DFT results

* tetragonal SrHfO3, substitutional platinum on the hafnium site, dopant: Pt, 25%: PBEsol calculated maximum gap around the Fermi energy 1.865 eV, calculated HOMO-LUMO gap 1.865 eV [observed: undoped SrHfO3 (cubic perovskite, Pm-3m): band gap 6.1 eV]
* MgHgS2 (space group I-42d), Cl substituting for S, 1 in 16: HSE06 calculated maximum gap around the Fermi energy 2.164 eV, calculated HOMO-LUMO gap 0.000 eV
* GaAlSb2 (space group Pmm2), Cd substituting for Ga (site 3 of 3), 1 in 6: r2SCAN length of lattice vector a 4.334 Å, b 4.372 Å, unit cell dimension c 18.71 Å, average distance from the impurity site to the 4 nearest atoms 2.785 Å, relative variation of the volume per atom 1.320 %
* Pd2AgB (space group R3m), neutral nitrogen interstitial, 28-atom cell, chemical potentials of the pure elements: PBEsol defect formation enthalpy ΔH_f 1.44 eV
* Mg2Sc3Pd3 (space group P6_3/mcm), neutral palladium-on-scandium antisite defect, 32-atom supercell: r2SCAN average nearest-neighbor outward relaxation at the defect site -0.035 Å, maximum displacement of a host atom from its unrelaxed position 0.108 Å
* PtCu3 (space group Pm-3m), substitutional iron on the platinum site, 1 out of 8: r2SCAN ΔE_sub 1.32 eV
* (101)-oriented Nb2Pt surface (space group I4/mcm), t_film = 8.0 Å: HSE06 calculated electronic band gap 0.00 eV [observed: bulk Nb2Pt (P42/mnm): band gap 0 eV (a metal, no gap)]
* Sb4Se3 (space group R-3m): r2SCAN+D3(BJ) length of lattice vector a 4.116 Å, unit cell dimension c 40.46 Å
* Ba2Na2SeSF2 (space group Imma): r2SCAN calculated electronic band gap 3.69 eV
* Hf4SnS10 (space group C2/m), nanosheet, 1-layer: r2SCAN+D3(BJ) calculated lowest direct band-gap energy E_dir 1.794 eV
* ordered NbMo0.5W0.5S3Se (space group P1): r2SCAN+D3(BJ) density of states within about 0.4 eV of the Fermi energy 0.415 states/eV per atom, enthalpy of mixing ΔH_mix from the Cm end members NbMoS3Se and NbWS3Se -1.429 meV per atom
* VWPt6 (space group P-6m2): PBEsol density of states within about 0.4 eV of the Fermi energy 0.857 states/eV per atom
* YRh4Ga2Al (space group R-3m), neutral yttrium monovacancy, 32-atom supercell: HSE06 density of states within about 0.4 eV of the Fermi energy 0.172 states/eV per atom
* MgCN2 (space group Pnma), substitutional oxygen on the nitrogen site (site 2 of 2), 1 out of 16: SevenNet-0 (machine-learned potential) ΔE_sub -2.25 eV
* V5W4 (space group P-3m1), substitutional molybdenum on the tungsten site (next to 8 V), 1 out of 16: PBEsol ΔE_sub -0.09 eV
* HfTi2Sb (space group Cmcm): MS-PBEl (remark: doubtful: it includes the strain energy of another functional's geometry) formation energy per atom -0.44 eV atom⁻¹
* (100)-oriented BaPd2P4 surface (space group I4/mmm), t_film = 3.4 Å: PBEsol (remark: doubtful) density of states within about 0.2 eV of the Fermi energy 0.314 states/eV per atom
* (100)-oriented ordered In0.2Ga0.8As0.4Sb0.6 surface (space group I-4m2), t_film = 6.4 Å: PBEsol specific surface energy 0.57 J/m2
* Pt5Cu7 (space group P3m1), substitutional gallium on the platinum site (site 2 of 5), dopant: Ga, 6.67%: r2SCAN density of states within about 0.4 eV of the Fermi energy 0.457 states/eV per atom
* Y5RhPd4 (space group P4/mmm): vdW-DF3-opt2 density of states within about 0.2 eV of the Fermi energy 0.616 states/eV per atom
* RuCu4Ni4 (space group I4/mmm): PBEsol VRH Poisson's ratio 0.333, longitudinal wave velocity of the polycrystalline aggregate 5.655 km s⁻¹, speed of sound (shear waves, polycrystal) 2.829 km s⁻¹, Debye temperature Θ_D from the average sound velocity 422.2 K
* BaCoO3 (space group Cmcm): PBEsol (remark: doubtful) formation energy per atom -1.74 eV atom⁻¹
* (010)-oriented Hf3Ti2TaN6 surface (space group C2/m), t_film = 14.0 Å: HSE06 (remark: doubtful: it includes the strain energy of another functional's geometry) specific surface energy 2.62 J/m2
* Pd5SnSe2 (space group I4/mmm): r2SCAN+D3(BJ) formation energy per atom -0.42 eV atom⁻¹
* Mg3ZnPt6Si2 (space group R3m): LDA (remark: doubtful: it includes the strain energy of another functional's geometry) enthalpy of mixing ΔH_mix from the R-3m end members Mg2Pt3Si and Zn2Pt3Si -8.111 meV per atom
* V3WAl2C2 (space group P3m1): r2SCAN+SOC density of states within about 0.2 eV of the Fermi energy 0.530 states/eV per atom
* Hf4Ru5Sn (space group P4/mmm): r2SCAN calculated electronic band gap 0.00 eV
* (001)-oriented ScIrO4 surface (space group P2_1/c), t_film = 10.5 Å: PBEsol density of states within about 0.2 eV of the Fermi energy 0.619 states/eV per atom
* Sc5Sb4Se (space group Immm), (001) surface, 10.1 Å film: PBEsol workfunction 4.01 eV
* Ag4HgGe2S7 (space group Cc): WC formation energy per atom -0.30 eV atom⁻¹
* TiNbW4N6 (space group Pmm2), neutral titanium monovacancy, 48-atom cell, chemical potentials of the pure elements: HSE06 (remark: doubtful: it includes the strain energy of another functional's geometry) defect formation enthalpy ΔH_f 1.81 eV
* SrCa5Mg4 (space group P4/mmm), (110) surface, 11.1 Å film: vdW-DF3-opt1 (remark: doubtful: it includes the strain energy of another functional's geometry) specific surface energy 0.60 J/m2